Simulation summary

At the r2SCAN level, monoclinic Y2MgCo2 (No. 15) shows an elastic constant (C44) of 30.8 GPa, an elastic constant (C55) of 35.2 GPa, an elastic constant (C66) of 34.7 GPa, an elastic constant (C15) of -14.4 GPa, an elastic constant (C25) of -2.9 GPa and an elastic constant (C35) of 6.5 GPa.

According to r2SCAN+rVV10, monoclinic MnN4H8Cl2 (No. 12) has an elastic constant (C46) of 2.4 GPa.